With r2SCAN+rVV10, we obtain for the reaction C4H9S* + NH3 → BuSH + NH2* at a full inhibitor layer of butanethiol (bound by BuSH → C4H9S* + ½ H2; 6.1 per nm²) on clean Cu(111) surface (lateral cell area: 1.48 nm²) a Bader charge of the reacting S atom at the transition state of -0.24 e, a Bader charge of the reacting N atom at the transition state of -1.23 e and a Bader charge of the reacting H atom at the transition state of 0.20 e.
With r2SCAN+rVV10, we obtain for the reaction [C4H9S]* + HfCp2Cl2 → Cl* + [C4H9S]Hf(C5H5)2Cl (HfCp2Cl2 = dichlorobis(cyclopentadienyl)hafnium) at a full inhibitor layer of butanethiol (bound by BuSH + OH* → C4H9S* + H2O; 3.3 per nm²) on amorphous HfO2 with 6.7 OH per nm² (1.19 nm² cell) (remark: an unconfirmed saddle; one patch of a glass that a learned potential made) a Bader charge of the reacting S atom at the transition state of -0.69 e and a Bader charge of the reacting Cl atom at the transition state of -0.71 e.
With r2SCAN+rVV10, we obtain for the reaction PhSH → S* + C6H5* + H* (in which further bonds part too; PhSH = benzenethiol) on clean Mo(110) surface (lateral cell area: 1.12 nm²) a Bader charge of the reacting S atom at the transition state of -0.37 e and a Bader charge of the reacting C atom at the transition state of -0.26 e.
With r2SCAN+rVV10, we obtain for the etch step ClF3(g) → ClF2 (near the surface, with no covalent bond to it) + F (on 1 S), where the ClF2 is held as an anion (ClF3 breaking its Cl-F bond) on monolayer WS2 (1.39 nm² cell) (remark: charges from the smooth valence density) a Bader charge of the reacting S atom at the transition state of -0.43 e, a Bader charge of the reacting Cl atom at the transition state of 0.80 e and a Bader charge of the reacting F atom at the transition state of -0.41 e.
Calculations on the reaction BuSH → SBu* + H* (by S-H scission; BuSH = butanethiol) on clean Co(0001) surface (lateral cell area: 0.84 nm²) with r2SCAN+rVV10 yield a Bader charge of the reacting S atom at the transition state of -0.24 e and a Bader charge of the reacting H atom at the transition state of -0.03 e.
Calculations on the reaction [C4H9S]* + Ru(tmm)(CO)3 → [C4H9S]Ru(tmm)(CO)2* + CO (Ru(tmm)(CO)3 = tricarbonyl(trimethylenemethane)ruthenium) at a full inhibitor layer of butanethiol (bound by BuSH + OH* → C4H9S* + H2O; 3.1 per nm²) on amorphous Ta₂O₅ film surface with an areal OH density of 4.7/nm² (lateral cell area: 1.27 nm²) with r2SCAN+rVV10 (remark: an unconfirmed saddle; one patch of a glass that a learned potential made; the slab has a lower form) yield a Bader charge of the reacting S atom at the transition state of -0.58 e, a Bader charge of the reacting Ru atom at the transition state of 0.84 e and a Bader charge of the reacting C atom at the transition state of 1.17 e.